Computed values

1. amorphous Al2O3 with 7.2 OH per nm², reaction O-H* + Hf(NMe2)4 → O-Hf(NMe2)3* + HNMe2 (Hf(NMe2)4 = tetrakis(dimethylamido)hafnium) at a full inhibitor layer of acetic acid (bound by AcOH + OH* → C2H3O2* + H2O; 5.4 per nm²), less one molecule per cell,, 1.11 nm² cell, gas at 10 Pa: transition-state theory on ωB97M-V//r2SCAN+rVV10 (remark: not checked against measurements; from a constrained structure, not a true saddle; one patch of a glass that a learned potential made; the reference layer relaxed to a lower form; the slab has a lower form; with estimated vibrations) lg(k/s⁻¹) for the reaction starting from the adsorbed state, 250 °C -6.1
2. amorphous Si3N4 with 4.3 NH2 and 4.3 NH per nm², reaction RuCpEt(CO)2 → Ru(C5H5)Et(CO)* + CO (RuCpEt(CO)2 = dicarbonyl(cyclopentadienyl)(ethyl)ruthenium), 1.16 nm² cell, gas at 10 Pa: transition-state theory on HSE06-D3(BJ)//r2SCAN+rVV10 (remark: r2SCAN+rVV10 missed its lab check on sticking probabilities; an approximate top, which may be no true saddle; its edge-sharing tetrahedra may be unusually reactive; one patch of a glass that a learned potential made; the slab has a lower form; with estimated vibrations) lg(k/s⁻¹) for the reaction starting from the adsorbed state, 250 °C -7.9
3. α-cristobalite SiO2(101) with 4.9 Si-H per nm², reaction MoOCl4 → MoOCl4* (with its Mo=O added across a bond of the surface's Si, which opens), 1.63 nm² cell, gas at 10 Pa: transition-state theory on optB88-vdW//r2SCAN+rVV10 (remark: r2SCAN+rVV10 missed its lab check on sticking probabilities; with estimated vibrations) lg(k/s⁻¹) for the reaction starting from the adsorbed state, 250 °C -2.6
4. bare W(110), reaction [C2H5O]* + Mo(CO)6 → [C2H5O]Mo(CO)5* + CO at a full inhibitor layer of ethanol (bound by EtOH → C2H5O* + ½ H2; 6.7 per nm²), 1.48 nm² cell, gas at 10 Pa: transition-state theory on rev-vdW-DF2//r2SCAN+rVV10 (remark: not checked against measurements; from a constrained structure, not a true saddle; with estimated vibrations) lg(k/s⁻¹) for the reaction starting from the adsorbed state, 250 °C -36.7
5. bare Ru(0001) surface, reaction HfCl4 → HfCl4* (between the inhibitors) at a full inhibitor layer of pivalic acid (bound by tBuCOOH → C5H9O2* + ½ H2; 3.8 per nm²), less one molecule per cell,, surface cell area 1.57 nm², p = 10 Pa: transition-state theory on rev-vdW-DF2//r2SCAN+rVV10 (remark: not checked against measurements; from a constrained structure, not a true saddle; the inhibitors move aside, over an unknown barrier; the top may be a constrained point on the way into the layer; with estimated vibrations) lg(k/s⁻¹) for the reaction starting from the adsorbed state, 250 °C 5.6
6. bare Mo(110) surface, reaction [C5H14NSi]* + Ru(EtCp)2 → EtCp* + [C5H14NSi]Ru(EtCp)* (Ru(EtCp)2 = bis(ethylcyclopentadienyl)ruthenium) at a full inhibitor layer of (dimethylamino)trimethylsilane (bound by SiMe3(NMe2) → SiC5H14N* + ½ H2; 2.0 per nm²), surface cell area 1.54 nm², p = 10 Pa: transition-state theory on optB88-vdW//r2SCAN+rVV10 (remark: not checked against measurements; from a constrained structure, not a true saddle; with estimated vibrations) lg(k/s⁻¹) for the reaction starting from the adsorbed state, 250 °C -29.0
7. a-HfO2 slab with 6.7 surface OH per nm², reaction Hf(NMe2)4 → HfC8H24N4(H)* (in which the surface's O-H bond parts, with what it took from the surface in brackets; Hf(NMe2)4 = tetrakis(dimethylamido)hafnium) at a full inhibitor layer of CF3COOH (bound by CF3COOH + OH* → C2O2F3* + H2O; 4.2 per nm²), less one molecule per cell,, surface cell area 1.19 nm², p = 10 Pa: transition-state theory on rev-vdW-DF2//r2SCAN+rVV10 (remark: not checked against measurements; from a constrained structure, not a true saddle; one patch of a glass that a learned potential made; with estimated vibrations) lg(k/s⁻¹) for the reaction starting from the adsorbed state, 250 °C 8.3
8. amorphous WO3 with 4.1 × 10¹⁴ OH/cm² (model of W native oxide), reaction pyridine → C5H4N* + H* (by C-H scission), surface cell area 1.46 nm², p = 10 Pa: transition-state theory on rev-vdW-DF2//r2SCAN+rVV10 (remark: this method missed its lab check on sticking probabilities; a lower path may exist; one patch of a glass that a learned potential made; with estimated vibrations) lg(k/s⁻¹) for the reaction starting from the adsorbed state, 250 °C -11.2
9. Si(100)-(2×1), with one H on each dimer atom, reaction Si-H* + SiH3Cl → Si-SiH2Cl* + H2, 1.18 nm² cell, gas at 10 Pa: transition-state theory on rev-vdW-DF2//r2SCAN+rVV10 (remark: this method missed its lab check on sticking probabilities; with estimated vibrations) lg(k/s⁻¹) for the reaction starting from the adsorbed state, 250 °C -5.7
10. bare TiN(100), reaction [C6H13S]* + MoCl5 → Cl* + [C6H13S]MoCl4 at a full inhibitor layer of hexanethiol (bound by HexSH → C6H13S* + ½ H2; 5.6 per nm²), less one molecule per cell,, 1.78 nm² cell, gas at 10 Pa: transition-state theory on rev-vdW-DF2//r2SCAN+rVV10 (remark: not checked against measurements; from a constrained structure, not a true saddle; the adsorbed precursor is ionized, so this holds only at about one per cell; the products lie above the transition state; with estimated vibrations) lg(k/s⁻¹) for the reaction starting from the adsorbed state, 400 °C 4.3
11. bare Cu(111) surface, reaction Hf(NMe2)4 → C8H23HfN4* + H* (by C-H scission; Hf(NMe2)4 = tetrakis(dimethylamido)hafnium) at a full inhibitor layer of benzenethiol (bound by PhSH → C6H5S* + ½ H2; 5.4 per nm²), less one molecule per cell,, surface cell area 1.48 nm², p = 10 Pa: transition-state theory on rev-vdW-DF2//r2SCAN+rVV10 (remark: not checked against measurements; a higher saddle may lie on the way; a surface atom is drawn up, over an unknown barrier; an unconfirmed saddle; the inhibitors move aside, over an unknown barrier; with estimated vibrations) lg(k/s⁻¹) for the reaction starting from the adsorbed state, 250 °C -18.2
12. amorphous TiO2 with 4.1 OH per nm², reaction MoCl5 → MoCl4* + Cl* at a full inhibitor layer of (dimethylamino)trimethylsilane (bound by SiMe3(NMe2) + H* → SiC3H9* + C2H7N; 3.4 per nm²), less one molecule per cell,, 1.46 nm² cell, gas at 10 Pa: transition-state theory on optB88-vdW//r2SCAN+rVV10 (remark: not checked against measurements; from a constrained structure, not a true saddle; one patch of a glass that a learned potential made; with estimated vibrations) lg(k/s⁻¹) for the reaction starting from the adsorbed state, 400 °C 11.2